GaInS3 [R3c]
functional: RPBE
remark: doubtful: it includes the strain energy of another functional's geometry
ΔH_f: -0.40 eV per atom